Simulation summary

When a Hf atom (in Cl2HHfO; bonded to O and 2 Cl, and to 3 O of the surface) of the adsorbed product of the step O-HfCl3* + H2O → O-HfCl2(OH)* + HCl (earlier: HfCl4 binds at O-H and loses Cl as HCl) on hydroxylated monoclinic ZrO₂ (1̄11) facet with 4.5 μ-OH groups per nm² (adsorbed at a surface density of 0.75 × 10¹⁴ per cm²) is calculated with PBEsol ΔSCF on r2SCAN+rVV10 geometries (remark: not checked against measurements; the product may have lower forms; less sure for a transition metal in a compound), the E_B(Hf 4f7/2) − E_B(Hf 4f7/2 of Hf bonded to 4 Cl in gas-phase HfCl₄) is -3.22 eV.

When the Σ3 (110) twist grain boundary in L12 Al3Sc is calculated with r2SCAN + Landauer transport (remark: this method missed its lab check on pure metals' clean boundaries), the AR is 2.20 fΩ m², the average reflection probability R is 55.7 % and the Landauer–Büttiker conductance per unit area is 0.2532 ×10¹⁵ S/m².

We ran r2SCAN on r2SCAN+rVV10 geometries on one Kr atom in SiO₂ in a low-density amorphous state (lowest-energy solute site in one amorphous cell, centred 3.42 Å from the nearest atom of the solute-free host, minimum solute–host separation r(Kr–O) = 3.44 Å) (remark: not checked against measurements; the glass is a bond-switching model) and found that its solution energy (relative to the free gas, negative if bound) is -0.07 eV.

When the clean rutile TiO₂(110) surface after O → 2 F exchange at 1.7 O sites per nm² (1.15 nm² slab cell) is calculated with RPBE//r2SCAN+rVV10 (remark: a rebuilt layer, which a real surface needn't reach; sensitive to the slab's thickness), the change in vacuum level on surface modification, aligned to the potential in the slab interior is 0.62 eV.